Simulation summary

We ran derived from HSE06, and from a hydrogen-like model (on r2SCAN+rVV10's band mass), and from the study of a defect (r2SCAN+rVV10, against HSE06's band edges) on the Ge$_{In}$ defect in Sn$_{3}$In$_{2}$Mg$_{3}$As$_{8}$ in P-42m, No. 111 and found that its formation energy of ionised Ge at the conduction-band bottom is -0.19 eV.